Computed values

According to r²SCAN, against HSE06's band edges, interstitial copper (Cuᵢ) in Zn₂GaO₂N [Cmc2₁] has a deepest defect transition level, from the nearer of the VBM and CBM of 0.55 eV.
At the r²SCAN+rVV10, against HSE06's band edges level, interstitial hydrogen (Hᵢ) in AgCuInGaTe₄ [I4̄] shows a deepest defect transition level, from the nearer of the VBM and CBM of 0.52 eV, a donor CTL below the CB minimum of 0.52 eV, an acceptor ionization energy of 0.58 eV and a ΔE_form(H_i, q = +1) at the VBM of 1.36 eV.
At the r²SCAN+rVV10, against HSE06's band edges level, interstitial hydrogen (Hᵢ) in normal spinel MgIn₂S₄ shows a deepest defect transition level, from the nearer of the VBM and CBM of 0.52 eV, a donor CTL below the CB minimum of 0.52 eV, an acceptor ionization energy of 2.24 eV and a ΔE_form(H_i, q = +1) at the VBM of -0.26 eV.
According to r²SCAN+rVV10, against HSE06's band edges, interstitial gallium (Gaᵢ) in beta-SnS [Cmcm] has a deepest defect transition level, from the nearer of the VBM and CBM of 0.24 eV.
At the r²SCAN, against HSE06's band edges level, interstitial antimony (Sbᵢ) in orthorhombic SnWO₄ shows a deepest defect transition level, from the nearer of the VBM and CBM of 0.79 eV.
At the r²SCAN, against HSE06's band edges level, antimony on the tellurium site (Sb(Te)) in Te₂O₅ [P2₁] shows a deepest defect transition level, from the nearer of the VBM and CBM of 0.87 eV, an acceptor ionization energy of 0.87 eV, a classical carrier capture barrier ΔEb of 0.21 eV and an E_peak of the acceptor emission of 1.02 eV.
According to r²SCAN+rVV10, against HSE06's band edges, lead on the bismuth site (Pb(Bi)) in strontium bismuth oxide (Sr₄Bi₂O) [I4mm] has a deepest defect transition level, from the nearer of the VBM and CBM of 0.47 eV, an acceptor ionization energy of 0.47 eV, a classical carrier capture barrier ΔEb of 0.57 eV and an E_peak of the acceptor emission of 0.73 eV.
At the r²SCAN+rVV10, against HSE06's band edges level, interstitial hydrogen (Hᵢ) in Ag₂HgSiTeS₃ [Cm] shows a deepest defect transition level, from the nearer of the VBM and CBM of 0.34 eV, a donor CTL below the CB minimum of 0.34 eV, an acceptor ionization energy of 0.76 eV and a ΔE_form(H_i, q = +1) at the VBM of 0.70 eV.
According to r²SCAN+rVV10, against HSE06's band edges, interstitial H in Tl5Nb2S4Br9 [Immm] has a deepest defect transition level, from the nearer of the VBM and CBM of 1.17 eV, a donor CTL below the CB minimum of 1.17 eV, an acceptor ionization energy of 1.43 eV and a ΔE_form(H_i, q = +1) at the VBM of 0.62 eV.
According to r²SCAN+rVV10, against HSE06's band edges, beryllium on the aluminum site (Be(Al)) in mercury aluminum telluride (HgAl₂Te₄) [I4̄] has a deepest defect transition level, from the nearer of the VBM and CBM of 0.42 eV, a donor CTL below the CB minimum of 1.72 eV, an acceptor ionization energy of 0.42 eV, a classical carrier capture barrier ΔEb of 0.78 eV and an E_peak of the acceptor emission of 1.13 eV.
At the r²SCAN+rVV10, against HSE06's band edges level, interstitial hydrogen (Hᵢ) in silver magnesium aluminum telluride (AgMg₂AlTe₄) [I4̄2m] shows a deepest defect transition level, from the nearer of the VBM and CBM of 1.18 eV, a donor CTL below the CB minimum of 1.50 eV, an acceptor ionization energy of 1.18 eV and a ΔE_form(H_i, q = +1) at the VBM of 0.72 eV.
At the r²SCAN, against HSE06's band edges level, interstitial Si in Lu2Mo4O15 [P21/c] shows a deepest defect transition level, from the nearer of the VBM and CBM of 2.28 eV.
At the r²SCAN, against HSE06's band edges level, interstitial cobalt (Coᵢ) in ordered In₁.₅Ga₀.₅O₃ [R3̄] shows a deepest defect transition level, from the nearer of the VBM and CBM of 1.35 eV.
At the r²SCAN+rVV10, against HSE06's band edges level, interstitial hydrogen (Hᵢ) in barium bismuth oxide (Ba₇Bi₄O) [C2/m] shows a deepest defect transition level, from the nearer of the VBM and CBM of 0.27 eV, a donor CTL below the CB minimum of 0.27 eV, an acceptor ionization energy of 1.05 eV and a ΔE_form(H_i, q = +1) at the VBM of -0.45 eV.
According to r²SCAN, against HSE06's band edges, interstitial silicon (Siᵢ) in ordered Hf₀.₅Ti₀.₅O₂ [P1̄] has a deepest defect transition level, from the nearer of the VBM and CBM of 1.46 eV.
According to r²SCAN, against HSE06's band edges, Zn on Ge's site in Sn3GeO5 [P21] has a deepest defect transition level, from the nearer of the VBM and CBM of 0.50 eV.
At the r²SCAN, against HSE06's band edges level, nitrogen on the oxygen site (N(O)) in bismuth aluminum oxide (Bi₃Al₅O₁₂) [Ia3̄d] shows a deepest defect transition level, from the nearer of the VBM and CBM of 1.10 eV and a N acceptor ionization energy of 1.10 eV.
At the r²SCAN, against HSE06's band edges level, boron on the silicon site (B(Si)) in 10H-SiC [P3m1] shows a deepest defect transition level, from the nearer of the VBM and CBM of 0.67 eV and an acceptor ionization energy of 0.67 eV.
At the r²SCAN, against HSE06's band edges level, antimony on the tellurium site (Sb(Te)) in Cu₂ZnSiTe₃S [Cm] shows a deepest defect transition level, from the nearer of the VBM and CBM of 0.44 eV, an acceptor ionization energy of 0.67 eV, a classical carrier capture barrier ΔEb of 0.69 eV and an E_peak of the acceptor emission of 0.56 eV.
According to r²SCAN, against HSE06's band edges, interstitial copper (Cuᵢ) in barium titanium oxide (Ba₄Ti₃O₁₀) [Fmm2] has a deepest defect transition level, from the nearer of the VBM and CBM of 1.72 eV.
At the r²SCAN+rVV10, against HSE06's band edges level, interstitial Fe in In7AlAs8 [F-43m] shows a deepest defect transition level, from the nearer of the VBM and CBM of 0.22 eV.
According to r²SCAN, against HSE06's band edges, interstitial strontium (Srᵢ) in barium tetragermanate-type BaSi₄O₉ [P321] has a deepest defect transition level, from the nearer of the VBM and CBM of 1.28 eV.
According to r²SCAN+rVV10, against HSE06's band edges, beryllium on the boron site (Be(B)) in C₆H₄B₂N₂SeCl₆ [C2/c] has a deepest defect transition level, from the nearer of the VBM and CBM of 0.94 eV, a donor CTL below the CB minimum of 2.32 eV and a dopant acceptor level above the VBM of 0.94 eV.
According to r²SCAN+rVV10, against HSE06's band edges, antimony on the tellurium site (Sb(Te)) in Ag₂ZnGeTe₄ [I4̄] has a deepest defect transition level, from the nearer of the VBM and CBM of 0.40 eV, an acceptor ionization energy of 0.40 eV, a classical carrier capture barrier ΔEb of 0.53 eV and an E_peak of the acceptor emission of 0.42 eV.
At the a hydrogen-like model (on r²SCAN+rVV10's band mass) level, interstitial hydrogen (Hᵢ) in NaLi₂LaBi₂ intermetallic [P3̄m1] (remark: a hydrogen-like estimate) shows a deepest defect transition level, from the nearer of the VBM and CBM of 0.01 eV and an acceptor ionization energy of 0.01 eV.
At the r²SCAN, against HSE06's band edges level, a vacant calcium site (Va(Ca)) in calcium hafnium oxide (Ca₆HfO₈) [Fm3̄m] shows a deepest defect transition level, from the nearer of the VBM and CBM of 1.63 eV.
According to r²SCAN, against HSE06's band edges, magnesium on the aluminum site (Mg(Al)) in ordered GaAl₂O₅ [Pnnm] has a deepest defect transition level, from the nearer of the VBM and CBM of 1.88 eV, an acceptor ionization energy of 1.88 eV, a classical carrier capture barrier ΔEb of 1.21 eV and an E_peak of the acceptor emission of 2.50 eV.
According to r²SCAN+rVV10, against HSE06's band edges, interstitial hydrogen (Hᵢ) in skutterudite IrSb₃ has a deepest defect transition level, from the nearer of the VBM and CBM of 0.27 eV, a donor CTL below the CB minimum of 0.46 eV, an acceptor ionization energy of 0.27 eV and a ΔE_form(H_i, q = +1) at the VBM of 1.28 eV.
According to r²SCAN, against HSE06's band edges, lithium on the magnesium site (Li(Mg)) in wurtzite-derived Mg₂PN₃ has a deepest defect transition level, from the nearer of the VBM and CBM of 0.63 eV and an acceptor ionization energy of 0.63 eV.
At the r²SCAN+rVV10, against HSE06's band edges level, arsenic on the selenium site (As(Se)) in SiSe₂ [Ibam] shows a deepest defect transition level, from the nearer of the VBM and CBM of 1.09 eV, a donor CTL below the CB minimum of 2.26 eV and a dopant acceptor level above the VBM of 1.53 eV.
At the r²SCAN, against HSE06's band edges level, interstitial silver (Agᵢ) in tin niobium oxide (SnNbO₄) [Cm] shows a deepest defect transition level, from the nearer of the VBM and CBM of 0.86 eV.
At the r²SCAN, against HSE06's band edges level, Na on Ca's site in CaGeN2 [Pbca] shows a deepest defect transition level, from the nearer of the VBM and CBM of 0.36 eV, an acceptor ionization energy of 0.36 eV, a classical carrier capture barrier ΔEb of 3.83 eV and an E_peak of the acceptor emission of 3.02 eV.